Calculated properties

F6KLiTc [P-31c]
functional: DFT-r2SCAN
DOS effective mass m_d* of the conduction band: 25 mₑ
conduction band effective density of states N_c at room temperature: 3.1e+21 cm^-3
energy difference from the first conduction band to the next with the same spin: 0.00 eV
energy offset to the CBM of the other spin channel: 1.38 eV
m*_DOS,h: 22 mₑ
valence band effective density of states N_v at room temperature: 2.7e+21 cm^-3

ClN3Sr [P21/m]
functional: DFT-r2SCAN
DOS effective mass m_d* of the conduction band: 1.2 mₑ
conduction band effective density of states N_c at room temperature: 3.4e+19 cm^-3
energy separation to the next conduction band: 0.20 eV
hole effective mass: 8.3 mₑ
m*_DOS,h: 13 mₑ
valence band effective density of states N_v at room temperature: 1.1e+21 cm^-3

NaLiV2O6 [C2/c]
functional: DFT-r2SCAN
DOS effective mass m_d* of the conduction band: 6.4 mₑ
conduction band effective density of states N_c at room temperature: 4.1e+20 cm^-3
energy separation to the next conduction band: 0.05 eV
hole effective mass: 12 mₑ
m*_DOS,h: 17 mₑ
valence band effective density of states N_v at room temperature: 1.7e+21 cm^-3

LuO24Y15 [C2]
functional: DFT-r2SCAN
DOS effective mass m_d* of the conduction band: 0.55 mₑ
conduction band effective density of states N_c at room temperature: 1e+19 cm^-3
energy separation to the next conduction band: 0.48 eV
hole effective mass: 5.5 mₑ
m*_DOS,h: 7.4 mₑ
valence band effective density of states N_v at room temperature: 5.1e+20 cm^-3

CdGaAlS4 [I-4]
functional: DFT-r2SCAN
DOS effective mass m_d* of the conduction band: 0.27 mₑ
conduction band effective density of states N_c at room temperature: 3.5e+18 cm^-3
energy separation to the next conduction band: 0.69 eV
hole effective mass: 1.6 mₑ
m*_DOS,h: 3.0 mₑ
valence band effective density of states N_v at room temperature: 1.3e+20 cm^-3

LaO7Si2Ti [C2]
functional: r²SCAN+U
DOS effective mass m_d* of the conduction band: 7.2 mₑ
conduction band effective density of states N_c at room temperature: 4.9e+20 cm^-3
energy difference from the first conduction band to the next with the same spin: 0.06 eV
energy offset to the CBM of the other spin channel: 0.56 eV
hole effective mass: 36 mₑ
m*_DOS,h: 18 mₑ

Br6CaRbU [P-31c]
functional: r²SCAN+U
DOS effective mass m_d* of the conduction band: 8.6 mₑ
conduction band effective density of states N_c at room temperature: 6.3e+20 cm^-3
energy difference from the first conduction band to the next with the same spin: 0.00 eV
energy offset to the CBM of the other spin channel: 0.51 eV
m*_DOS,h: 30 mₑ
valence band effective density of states N_v at room temperature: 4.1e+21 cm^-3

1T-zirconium disulfide [P-3m1]
functional: r²SCAN+rVV10
DOS effective mass m_d* of the conduction band: 2.1 mₑ
conduction band effective density of states N_c at room temperature: 7.7e+19 cm^-3
energy separation to the next conduction band: 2.15 eV
hole effective mass: 0.81 mₑ
m*_DOS,h: 2.9 mₑ
valence band effective density of states N_v at room temperature: 1.2e+20 cm^-3

CsCuS2Zn [Cmme]
functional: r²SCAN+rVV10
DOS effective mass m_d* of the conduction band: 0.43 mₑ
conduction band effective density of states N_c at room temperature: 7.1e+18 cm^-3
energy separation to the next conduction band: 0.17 eV
hole effective mass: 1.7 mₑ
m*_DOS,h: 3.7 mₑ
valence band effective density of states N_v at room temperature: 1.8e+20 cm^-3

I6Na2PuTl [R3]
functional: r²SCAN+rVV10
DOS effective mass m_d* of the conduction band: 12 mₑ
conduction band effective density of states N_c at room temperature: 1.1e+21 cm^-3
energy difference from the first conduction band to the next with the same spin: 0.00 eV
energy offset to the CBM of the other spin channel: 1.72 eV
m*_DOS,h: 19 mₑ
valence band effective density of states N_v at room temperature: 2.1e+21 cm^-3

Cs2Li2CdF6 [C2/m]
functional: DFT-r2SCAN
DOS effective mass m_d* of the conduction band: 0.58 mₑ
conduction band effective density of states N_c at room temperature: 1.1e+19 cm^-3
energy separation to the next conduction band: 2.44 eV
hole effective mass: 6.9 mₑ
m*_DOS,h: 10 mₑ
valence band effective density of states N_v at room temperature: 8.5e+20 cm^-3

SrGeV2O8 [C2/c]
functional: DFT-r2SCAN
DOS effective mass m_d* of the conduction band: 7.9 mₑ
conduction band effective density of states N_c at room temperature: 5.6e+20 cm^-3
energy separation to the next conduction band: 0.00 eV
hole effective mass: 4.2 mₑ
m*_DOS,h: 7.0 mₑ
valence band effective density of states N_v at room temperature: 4.7e+20 cm^-3